r2SCAN meta-GGA run on antipolar Pbca phase of HfO2 with Er substituted on 18.8% of the cation sites and 4.69% of the O sites vacant for charge compensation, cell and ions relaxed to zero stress, single Hf26Er6O61 SQS cell (remark: not checked against measurements; a more distorted form of the stress-free antipolar phase is lower; 4f levels left out) finished: computed band gap E_g (counting any defect levels) = 4.50 eV
HSE06 on r2SCAN+rVV10 geometries run on monoclinic (P21/c) Hf0.5Zr0.5O2 with C on 3.12% of the cation sites, stress-free, one quasi-random Zr16Hf15CO64 cell (remark: not checked against measurements) finished: computed band gap E_g (counting any defect levels) = 5.33 eV
r2SCAN+rVV10 run on oxygen-deficient Pb-doped rutile TiO2 (1 Ti-site Pb and 1 O vacancy in 16 f.u.), lowest-energy configuration found, relaxed to zero stress, space group Cm (remark: not checked against measurements; the rutile cell is partly reconstructed; the rutile cell can't hold a distortion that may lower it) finished: computed band gap E_g = 2.39 eV
HSE06 on r2SCAN+rVV10 geometries run on monoclinic P21/c ZrO2, epitaxially strained to the (001) plane of the polar phase at +2% biaxial strain, in its own lowest-energy orientation (remark: not checked against measurements) finished: computed band gap E_g = 5.28 eV
DFT-LDA run on lutetium-doped Al0.67Sc0.33N, rocksalt phase, doping level 2.08% of cation sites, cell and ions relaxed to zero stress, single Al31Sc16LuN48 SQS cell (remark: the same calculation in HSE06 missed its lab check) finished: computed band gap E_g (counting any defect levels) = 0.92 eV
HSE06 on r2SCAN+rVV10 geometries run on perovskite SrTiO3 with 2 substitutional Y_Ti and 1 V_O in 8 formula units, most stable of the configurations tested, unstressed, P1 space group (remark: not checked against measurements) finished: computed band gap E_g = 4.58 eV
HSE06 on r2SCAN+rVV10 geometries run on antiparallel bilayer of MoS2 in AbA BaB stacking, sites labeled bottom to top, uppercase for anions and lowercase for cations (remark: not checked against measurements) finished: computed band gap E_g = 1.76 eV
G0W0@PBEsol on r2SCAN+rVV10 geometries run on B1 MgO, (001) film at 0% biaxial strain, space group Fm-3m (remark: not checked against measurements) finished: computed band gap E_g = 7.80 eV
r2SCAN meta-GGA run on tetragonal P42/nmc phase of Hf0.5Zr0.5O2 with W substituting on 12.5% of the cation sublattice, charge-balanced by vacancies on 6.25% of the cation sites, cell and ions relaxed to zero stress, single Zr14Hf12W4O64 SQS cell (remark: not checked against measurements; the tetragonal cell is distorted, and is tetragonal only on average) finished: computed band gap E_g (counting any defect levels) = 3.09 eV
DFT-LDA run on Ca-Hf co-doped h-BN-like GaN (4.17% Ca, 4.17% Hf of cation sites), constrained to be planar, cell and ions relaxed to zero stress, single Ga44Ca2Hf2N48 SQS cell (remark: the same calculation in HSE06 missed its lab check) finished: computed band gap E_g (counting any defect levels) = 1.59 eV
HSE06 on r2SCAN+rVV10 geometries run on AlN (wurtzite, P6_3mc), (0001) film with ε_xx = ε_yy = -2% in the film plane, all dipoles reversed together via the layered hexagonal structure finished: computed band gap E_g (at the transition state) = 5.12 eV
HSE06 on r2SCAN+rVV10 geometries run on Mg-doped layered hexagonal ZnO (8.33% of cation sites, layers held flat), cell and ions relaxed to zero stress, single Zn44Mg4O48 SQS cell (remark: this method missed its lab check) finished: computed band gap E_g (counting any defect levels) = 2.83 eV
DFT-LDA run on Zr-substituted perovskite SrTiO3 (1 Zr on Ti sites per 4 formula units), (001) epitaxial film at a biaxial misfit strain of -3%, P4 phase (remark: not checked against measurements; for one orientation of the dopants) finished: computed band gap E_g = 2.23 eV
HSE06 on r2SCAN+rVV10 geometries run on Hf0.5Zr0.5O2 in the tetragonal P42/nmc structure with Co replacing 9.38% of the cations, charge-balanced by vacancies on 4.69% of the O sites, cell and ions relaxed to zero stress, single Zr15Hf14Co3O61 SQS cell (remark: not checked against measurements) finished: computed band gap E_g (counting any defect levels) = 4.46 eV
DFT (PBEsol) run on vacancy-compensated Ca-doped Pca2₁ Hf0.5Zr0.5O2, Ca on 3.12% of cation sites and vacancies on 1.56% of O sites, (111) thin film under -2% biaxial strain, one quasirandom Zr16Hf15CaO63 supercell (remark: not checked against measurements) finished: computed band gap E_g (counting any defect levels) = 3.61 eV
HSE06 on r2SCAN+rVV10 geometries run on the 180° domain wall on (010) in polar orthorhombic (Pca21) HfO2, with the tetragonal pattern kept and the polar layers shifted by half a cell, strained across the polar axis by 0% along a and +1.5% along b (remark: not checked against measurements) finished: computed band gap E_g (of a single domain, on the supercell's k-mesh) = 6.09 eV, computed band gap E_g (with the walls, on the supercell's k-mesh) = 6.05 eV, VBM position relative to the single-domain VBM = 0.05 eV, conduction-band edge shift relative to a single domain = 0.00 eV
DFT-LDA run on zinc blende GaN with Yb on 25% of the cation sites, stress-free, one quasi-random Ga36Yb12N48 cell (remark: the same calculation in HSE06 missed its lab check; 4f levels left out) finished: computed band gap E_g (counting any defect levels) = 2.03 eV
DFT (PBEsol) run on wurtzite AlN with Hf on 6.25% of the cation sites and compensating vacancies on 2.08% of the cation sites, (0001) film at -2% biaxial strain, one quasi-random Al44Hf3N48 cell (remark: the same calculation in HSE06 missed its lab check) finished: computed band gap E_g (counting any defect levels) = 2.62 eV
DFT-LDA run on an antiparallel bilayer of PtS2 on HfS2 in AbC AcB stacking, sites lettered from the bottom, anions in capitals, strained to a common lattice (remark: not checked against measurements) finished: computed band gap E_g = 0.76 eV
HSE06 on r2SCAN+rVV10 geometries run on wurtzite AlN with Hf on 4.17% of the cation sites and C on 4.17% of the anion sites, stress-free, one quasi-random Al46Hf2C2N46 cell (remark: this method missed its lab check) finished: computed band gap E_g (counting any defect levels) = 4.78 eV
HSE06 on r2SCAN+rVV10 geometries run on gadolinium scandate in Pnma, orthorhombic (remark: 4f levels left out) finished: computed band gap E_g = 6.33 eV
DFT-LDA run on w-Al0.67Sc0.33N:Y with Y at 4.17% of cation sites, cell and ions relaxed to zero stress, single Al30Sc16Y2N48 SQS cell (remark: the same calculation in HSE06 missed its lab check) finished: computed band gap E_g (counting any defect levels) = 3.12 eV
HSE06 on r2SCAN+rVV10 geometries run on 180° domain wall parallel to (11-20) in MgTe (wurtzite, P6_3mc), armchair inversion domain boundary (remark: not checked against measurements; small changes of the gap are unreliable) finished: computed band gap E_g (of a single domain, on the supercell's k-mesh) = 3.32 eV, computed band gap E_g (with the walls, on the supercell's k-mesh) = 3.27 eV, VBM position relative to the single-domain VBM = 0.08 eV, conduction-band edge shift relative to a single domain = 0.02 eV
r2SCAN+rVV10 run on wurtzite Zn0.67Mg0.33O with La on 8.33% of the cation sites and compensating vacancies on 4.17% of the cation sites, stress-free, one quasi-random Zn26Mg16La4O48 cell (remark: the same calculation in HSE06 missed its lab check) finished: computed band gap E_g (counting any defect levels) = 2.20 eV
DFT (PBEsol) run on Sn-substituted Pca2₁ Hf0.5Zr0.5O2, 18.8% of cation sites, cell and ions relaxed to zero stress, single Hf13Zr13Sn6O64 SQS cell (remark: not checked against measurements) finished: computed band gap E_g (counting any defect levels) = 3.35 eV
DFT-LDA run on CaZrO3 in its perovskite form, epitaxial (001) film, +2% in-plane biaxial strain, P21/m symmetry (remark: not checked against measurements) finished: computed band gap E_g = 4.01 eV
HSE06 on r2SCAN+rVV10 geometries run on Y-doped layered hexagonal Al0.75Sc0.25N (8.33% of cation sites, layers held flat), lattice-matched in plane to wurtzite (0001), biaxially strained by +3%, one SQS supercell (Al32Sc12Y4N48) (remark: this method missed its lab check) finished: computed band gap E_g (counting any defect levels) = 2.63 eV
HSE06 on r2SCAN+rVV10 geometries run on vacancy-compensated Gd-doped Pca2₁ HfO2, Gd on 12.5% of cation sites and vacancies on 3.12% of O sites, stress-free, single Hf28Gd4O62 special quasirandom structure, collective polarization reversal through the Pbcm intermediate with oxygen crossing the cation planes (remark: 4f levels left out) finished: computed band gap E_g (at the transition state) = 4.84 eV
DFT (PBEsol) run on vacancy-compensated Mg-doped Pca2₁ HfO2, Mg on 3.12% of cation sites and vacancies on 1.56% of O sites, (111) thin film under 0% biaxial strain, one quasirandom Hf31MgO63 supercell (remark: not checked against measurements) finished: computed band gap E_g (counting any defect levels) = 3.77 eV
HSE06 on r2SCAN+rVV10 geometries run on HfO2 (polar orthorhombic, No. 29) doped with Ta on 6.25% of cation sites and N on 3.12% of anion sites, stress-free, single Hf30Ta2O62N2 special quasirandom structure, collective polarization reversal through the Pbcm intermediate with oxygen crossing the cation planes finished: computed band gap E_g (at the transition state) = 5.00 eV
HSE06 on r2SCAN+rVV10 geometries run on w-AlN:Lu with Lu at 8.33% of cation sites, (0001) thin film under -1% biaxial strain, one quasirandom Al44Lu4N48 supercell (remark: this method missed its lab check) finished: computed band gap E_g (counting any defect levels) = 5.27 eV
HSE06 on r2SCAN+rVV10 geometries run on monoclinic ZrO2 of space group P21/c doped with La (3.12% of cation sites) and Al (3.12% of cation sites), compensated by vacancies on 1.56% of O sites, cell and ions relaxed to zero stress, single Zr30LaAlO63 SQS cell (remark: not checked against measurements) finished: computed band gap E_g (counting any defect levels) = 4.84 eV